| formula | space group | case | method | remark | result |
|---|---|---|---|---|---|
| In2STe2 | #160 | - | PBE+D3(BJ) | - | energy of formation -0.3 eV/atom |
| O6ReW | #123 | - | PW91 | doubtful: it includes the strain energy of another functional's geometry | energy of formation -1.9 eV/atom |
| BNi | #194 | using the RhB cell parameters | PBEsol | - | mean distance to the nearest neighbour 2.115 Å; mean distance from the Ni site to its 6 nearest neighbours 2.191 Å |
| C5GeSi5Sn | #156 | -1.2% (0001) biaxial strain | rev-vdW-DF2 | - | lattice constant a 3.053 Å; lattice constant c 18.89 Å; density 4.266 g/cm³; mean distance to the nearest neighbour 1.956 Å; shortest distance from Ge to its first shell of neighbours 2.505 Å; longest distance from Ge to its first shell of neighbours 2.505 Å |
| Cl3PSr3 | #221 | using the Ca3PCl3 cell parameters | PBEsol | doubtful | mean electronic relative permittivity 6.079; long-wavelength refractive index (mean over directions) 2.466 |
| NiSiV | #216 | using the TaNiSi cell parameters | PBEsol | - | net moment 0.3 μB/atom |
| TaVSe5 | Pm | - | PET-MAD-S 1.6 (machine-learned potential) | without LO-TO splitting | top optical phonon 358 cm-1 |
| MoSn2S2Se4 | P-3m1 | at 1.5 GPa | rev-vdW-DF2 | - | lattice constant a 3.629 Å; lattice constant c 17.48 Å; density 5.941 g/cm³; mean distance to the nearest neighbour 2.608 Å; shortest distance from Sn to its first shell of neighbours 2.583 Å; longest distance from Sn to its first shell of neighbours 2.676 Å |